{"formula": "gas-phase reaction SiBrI3 → SiBrI + I2", "xc": "ωB97M-V//PBE0-D3(BJ)", "remark": "not checked against measurements", "reaction enthalpy at 298 K [kJ/mol]": 269.6}
{"formula": "Re substituting for Mo at the Σ9 (114)[1-10] symmetric tilt grain boundary in bcc Mo", "case": "1 Re atom per 0.21 nm² of GB, loaded normal to the GB at 0 K, lateral dimensions fixed, 36-site bicrystal, minimum width 4.5 Å, GB spacing 14 Å, strain relative to the clean bicrystal length, tension positive", "xc": "r2SCAN meta-GGA", "remark": "not fully relaxed", "normal stress (at 14.25% strain) [GPa]": 21.3, "normal stress (at 15% strain) [GPa]": 19.3}
{"formula": "cubic Al3Sc", "sg": "No. 221", "case": "suspended (111)-oriented film, 0.71 nm in thickness,, 3 monolayers", "xc": "PBEsol on rescaled r2SCAN geometries", "remark": "not checked against measurements", "excess energy over the bulk crystal (0 K) [eV/atom]": 0.429, "excess energy per nominal surface area (0 K) [J/m²]": 1.43}
{"formula": "gas-phase dissociative electron attachment e⁻ + RuEt(CO)2 → Ru(CO)2⁻ + C2H5", "xc": "r2SCAN-D4//ωB97X-D3(BJ)", "remark": "not checked against measurements", "thermochemical threshold energy at 0 K [eV]": 0.95}
{"formula": "bare TiN(100)", "case": "surface Ti atom (bonded to H and 5 N; 0.1 Å below the adsorbate-free surface's top heavy atom; one of 2 alike) beside intact adsorbed trisilylamine, coverage 0.86 per nm²", "xc": "PBEsol ΔSCF on r2SCAN+rVV10 geometries", "remark": "its lab check passed, but had no case like this; its calibration, in a metal, may not carry over; at best metastable, as a reacted form is lower", "core-level Ti 2p3/2 binding energy (from the Fermi level, calibrated to one measured line) [eV]": 454.80}
{"formula": "gas-phase reaction SiCl2(NH2)2 → SiCl(NH2)2 + Cl", "xc": "CCSD(T)//PBE0-D3(BJ)", "bond dissociation enthalpy at 298 K [kJ/mol]": 478.2}
{"formula": "GaAs", "case": "P replacing Ga, charge +1, spin 1/2, about C3v symmetry, nucleus: Ga with 4 As at 2.45 to 2.46 Å, 6.16 Å from the atom with the most spin, mean of 6 alike", "xc": "HSE06 hybrid DFT", "remark": "the isotropic part lacks core polarization", "isotropic ⁶⁹Ga hyperfine coupling a [MHz]": 44.9, "axial ⁶⁹Ga hyperfine coupling b (A∥ = a + 2b) [MHz]": 1.36}
{"formula": "Fe(CO)3(NH3) + CO dissociation channel of the isolated Fe(CO)4(NH3) molecule", "xc": "r2SCAN-D4//ωB97X-D3(BJ)", "remark": "not checked against measurements; the double hybrid and the other functionals disagree", "bond dissociation energy at 0 K [eV]": 1.47}
{"formula": "substitutional Si on the Ni sublattice at the Σ5 (210)/[001] STGB in fluorite NiSi2", "case": "substituting on the most open Ni site, one antisite atom per 1.30 nm²", "xc": "r2SCAN meta-GGA", "remark": "not checked against measurements; the antisite atom relaxes over 1 Å off that site", "segregation energy from a substitutional site in bulk NiSi2 (negative if bound) [eV]": -1.54}
{"formula": "hydroxylated monoclinic HfO2(001), with 7.6 bridging OH per nm²", "case": "reaction O-H* + InMe3 → O-InMe2* + CH4 (first ligand exchange), cell area 1.06 nm²", "xc": "transition-state theory on RPBE//r2SCAN+rVV10", "remark": "r2SCAN+rVV10 missed its lab check on barriers", "log10 of the rate of crossing the barrier in s⁻¹ (from the gas at 1 Torr, per free site, 300 °C)": -6.6, "log10 of the rate of crossing the barrier in s⁻¹ (from the gas at 1 Torr, per free site, 400 °C)": -5.6}
{"formula": "the gas-phase oxidative addition PtCl2(CO)2 + SiH4 → PtH(SiH3)Cl2(CO)2", "xc": "ωB97M-V//ωB97X-D3(BJ)", "Eckart tunneling factor at the highest transition state (100 °C)": 1, "Eckart tunneling factor at the highest transition state (200 °C)": 1, "Eckart tunneling factor at the highest transition state (300 °C)": 1, "Eckart tunneling factor at the highest transition state (400 °C)": 1}
{"formula": "Ne + K system (two neutral atoms in free space)", "case": "most stable electronic state found", "xc": "scalar-relativistic r2SCAN", "highest occupied orbital energy (2.6 Å apart) [eV]": -2.47, "highest occupied orbital energy (2.8 Å apart) [eV]": -2.49, "highest occupied orbital energy (3 Å apart) [eV]": -2.51}